Simulation summary

optB88-vdW//r2SCAN+rVV10 predicts that the reaction Hf(NMe2)4 → C8H23HfN4* + H* (by C-H scission; Hf(NMe2)4 = tetrakis(dimethylamido)hafnium) at a full inhibitor layer of octylphosphonic acid (bound by OctPO3H2 → PC8H18O3* + ½ H2; 5.7 per nm²) on bare ruthenium(0001) (slab cell with a surface area of 1.57 nm²) (remark: not checked against measurements; a structure isn't fully relaxed; a surface atom is drawn up, over an unknown barrier; from a constrained structure, not a true saddle) has an apparent activation energy relative to the separated reactants of 8.81 eV, a transition-state energy relative to the adsorbed state of 9.62 eV and a change in transition-state energy due to the inhibitor (inhibited − uninhibited, most favorable site on each) of 11.54 eV. transition-state theory on optB88-vdW//r2SCAN+rVV10 gives the reaction Mo(NMe2)3* + H2 → MoH(NMe2)2* + HNMe2 on β-Si3N4(0001) with 6.0 OH and 6.0 NH per nm², carrying the product of O-H* + Mo(NMe2)4 → O-Mo(NMe2)3* + HNMe2 (in-plane cell area 1.50 nm², pressure of the gas 10 Pa) (remark: not checked against measurements; the precursor's own reaction is doubtful; the slab has a lower form) a common logarithm of the rate coefficient for the reverse process (per second) at 250 °C of 7.8 and a log10 of the reaction probability at 250 °C of -14.3.